4H-SiC(0001) with a single hydrogen atom chemisorbed on each first-layer Si atom, etch step (*C)3Si• + CH3Cl(g) → (*C)3SiCl + CH3(g) (the dangling bond taking Cl from CH3Cl), 0.98 nm² cell
functional: RPBE//r2SCAN+rVV10
remark: not checked against measurements; on the hexagonally stacked one of this polytype's two terraces
pre-reaction adsorption energy (negative = favorable): 0.08 eV
ΔE_rxn with reactants and products at infinite separation: -0.63 eV
reaction energy from separated reactants to adsorbed products: -0.61 eV
desorption energy of the gas-phase product: -0.03 eV

reactant complex of the gas-phase protolysis Hf(N(CH3)2)4 + (CH3)3CNH2 → Hf((CH3)3CNH)(N(CH3)2)3 + HN(CH3)2, singlet
functional: ωB97X-D3(BJ)
ΔS(298 K, 1 bar) relative to separated reactants: -195.7 J/(mol K)
Hirshfeld charge of the first reactant fragment: -0.20 e

CH2CHCCH on Ir(100)
functional: RPBE//rev-vdW-DF2
remark: the same calculation in rev-vdW-DF2 missed its lab check on binding energies
adsorption free energy in the harmonic approximation at 200 °C and 10 Pa: -1.70 eV
adsorption free energy in the harmonic approximation at 300 °C and 10 Pa: -1.39 eV
adsorption free energy in the harmonic approximation at 400 °C and 10 Pa: -1.08 eV

an O vacancy near the interface of amorphous Al2O3 on β-Ga2O3(-201), 3.3 Å into the β-Ga2O3 from interface 1, at a site bonded to 3 Ga
functional: r²SCAN
remark: one site in one model; the same calculation in HSE06 missed its lab check
(+2/0) CTL referenced to the VBM of β-Ga2O3: 2.13 eV